Computed values

## orthorhombic Be4ThN4 in Cmmm, orthorhombic
r2SCAN results
bulk modulus K: 186 GPa

## orthorhombic Na2HI in Cmcm, orthorhombic
r2SCAN+rVV10 results
bulk modulus K: 19 GPa

## emplectite (BiCuS2)
r2SCAN+rVV10 results
volumetric mass density: 6.48 g/cm3
formation energy ΔEcp relative to the most competing phases: -3 meV atom⁻¹
E_coh: 3.58 eV per atom
lab value: density = 6.38 g/cm³ (emplectite, 298 K)

## orthorhombic Ti2AsH in Cmcm, orthorhombic
r2SCAN results
magnetic moment per atom: 0.0 Bohr magnetons per atom

## rhombohedral CsBiO2(3-1-21) surface in R-3, rhombohedral
r2SCAN+rVV10 results
VBM depth below vacuum: 3.9 eV

## moganite (SiO2) in C2/c, interstitial He
r2SCAN results
binding energy of an extra helium atom to the host lattice: -0.42 eV
volume occupied by a single inserted He atom: 12.2 Å3

## orthorhombic CaRhAl in Pnma, orthorhombic
r2SCAN results
average formation energy E_f for a vacancy set: 1.50 eV

## tetragonal W2AlB2 in P4/mbm, tetragonal
r2SCAN results
volume per atom: 11 Å3/atom

## orthorhombic Au2Ge5(001) surface in Pmma, orthorhombic
learned potential, on a structure that it relaxed and DFT didn't results
OH adsorption energy E_ads by machine-learned force field (MLFF-optimised geometry, not re-optimised with DFT): 0.96 eV

## AcBi12Sc11O36 in P1
r2SCAN results
bulk modulus K: 94 GPa

## tetragonal K4PtSn9 in I4mm, tetragonal
r2SCAN+rVV10 results
magnetic moment per atom: 0.0 Bohr magnetons per atom

## tetragonal Sr4Bi2O in I4/mmm, tetragonal
SCAN results
volume per atom: 31 Å3/atom

## cubic IrPdGa2(221) surface in Fm-3m, cubic
r2SCAN results
γ_surf: 0.9 J m-2

## rhombohedral NaSn2As2 in R-3m, rhombohedral
LDA results
magnetic moment per atom: 0.0 Bohr magnetons per atom

## monoclinic Ti2Mo2N5 in C2/m, monoclinic
r2SCAN results
volumetric mass density: 6.44 g/cm3
E_coh: 6.07 eV per atom
DOS at the Fermi level: 0.25 per eV per atom

## In2GaO4(OH) in Pmn21
r2SCAN, with faces that a learned potential relaxed and DFT didn't results
E_f (5 nm NP, from slabs relaxed by MLIP, not DFT): -1.654 eV per atom